Computed values

pristine surface of amorphous InGaZnO4, surface Zn atom (bonded to 3 O, and to N of the adsorbate; 1.5 Å below the adsorbate-free surface's top heavy atom) beside intact adsorbed SiMe3(NMe2), coverage 0.86 per nm² by r2SCAN ΔSCF on r2SCAN+rVV10 geometries (remark: its lab check passed, but had no case like this; one small patch, and a learned potential made the glass) → EB(Zn 2p3/2) − EB(substrate Zn 2p3/2) 0.19 eV, initial-state term of ΔEB(Zn 2p3/2) relative to the substrate line 0.19 eV, relaxation contribution to the Zn 2p3/2 chemical shift with respect to the substrate peak 0.00 eV
hydroxylated wurtzite ZnO(0001), with 5.6 bridging OH per nm², Zn atom (in C2H5O3Zn; bonded to O, and to 2 O of the surface) of the adsorbed product of the step O-ZnEt* + O3 → O-Zn(OOOEt)* (earlier: ZnEt2 binds at O-H and loses Et as C2H6), coverage 0.92 per nm² by r2SCAN ΔSCF on r2SCAN+rVV10 geometries (remark: its lab check passed, but had no case like this; the slab has an unscreened polarization field; the slab's own field lowers the top's lines by roughly 0.2 eV against the substrate's; the product may have lower forms) → EB(Zn 2p3/2) − EB(substrate Zn 2p3/2) 0.89 eV, initial-state term of ΔEB(Zn 2p3/2) relative to the substrate line 0.76 eV